HSE06+BSE gives tetragonal Ag3LiCl4 (I-42m) a binding energy Eb of the lowest-energy direct exciton of 0.641 eV, an optical gap (lowest bright exciton) of 2.788 eV, a strong optical absorption onset E_onset at 10 μm⁻¹ of 2.700 eV, a spectral reflectance at 589 nm of 9.917 % and a refractive index at 589 nm of 1.919. LDA gives tetragonal Ti2Cd2Tl3CsO8 (P-4) a directionally averaged hole effective mass (harmonic mean) of 1.544 m₀.